First-principles data

- rhombohedral Ni$_2$O$_3$ (R$\bar{3}$c), (0001) face, 8.8 Å thick layer: r2SCAN (remark: doubtful: it includes the strain energy of another functional's geometry) surface energy per unit area 1.0 J m⁻²
- β-AlPt, (110) face, 8.7 Å thick layer: PBEsol surface energy per unit area 1.2 J m⁻²